When BiPd₁₄Mn (P4/mmm) is calculated with r²SCAN, the mean Mn Bader volume is 11.1 Å^3, the mean Pd Bader volume is 15.6 Å^3 and the mean Bi Bader volume is 17.2 Å^3.

When Y₃LaCa₄Se₈ (R3̄m) is calculated with r2SCAN+rVV10, the mean Ca Bader volume is 13.7 Å^3, the mean La Bader volume is 22.4 Å^3, the mean Y Bader volume is 16.4 Å^3 and the mean Se Bader volume is 34.3 Å^3.